Simulation summary

Mg2SeTe in P3m1
functional: revTPSS
volume: 30.1 Å3/atom

intermetallic MnFe5Ni4 (110) in P4mm, 6.9 Å thick
functional: HSE
remark: doubtful: it includes the strain energy of another functional's geometry
surface energy γ: 1.63 J/m^2

high-pressure δ-vanadium(V) oxide, Pt atom occupying a vanadium lattice site, dopant: Pt, 25%
functional: DD-PBE0
calculated largest eigenvalue gap in the neighborhood of the Fermi level: 0.859 eV
net spin magnetization integrated over the cell: 0.996 μB
largest atomic spin magnetic moment: 0.410 μB
observed: undoped V2O5 (Pmmn): band gap = 2.1 eV

intermetallic V5Au in Cmmm, Ag atom occupying an Au lattice site, 1/4 substitution
functional: r²SCAN+SOC
DOS near E_F (about ±0.4 eV): 0.965 states/eV per atom

NbMo3S2Se6 in P3m1, neutral native Mo interstitial, 36-site supercell, all Δμ = 0 relative to the elemental phases
functional: r²SCAN+rVV10
formation enthalpy: 1.34 eV

Ca2MnPd3As4 in P-4m2, neutral Mn-on-Pd antisite (4-fold site), 30-atom cell
functional: PBEsol+DMFT
largest long-lived d-shell local moment in the paramagnetic state: 3.691 μB
max. d-shell μ_inst: 3.812 μB

lead titanium oxide PbTi3O7 in P2_1/m
functional: r²SCAN0
threshold energy for strong absorption (10 per micrometer): 5.194 eV
reflectance at 589 nm: 15.02 %
n(589 nm): 2.265
extinction coefficient k at 589 nm: 0.000
n(193 nm): 2.968
extinction coefficient k at 193 nm: 1.443

intermetallic V5Co in Cmmm, neutral vanadium vacancy (next to 4 Co and 4 V), 36-atom cell, Co-rich growth conditions
functional: r²SCAN
formation enthalpy: 2.73 eV